Simulation summary

intermetallic Co2FeGa (space group P4/mmm, #123), on the lattice of Co2FeAl | PBEsol (remark: without LO-TO splitting) | top optical phonon 302 cm⁻¹
intermetallic Mg4ZnSn (space group P4/mmm, #123) | PBEsol | energy of formation -0.06 eV per atom